Al2NP (space group P-6m2); r²SCAN+rVV10; theoretical minimum direct band gap 1.276 eV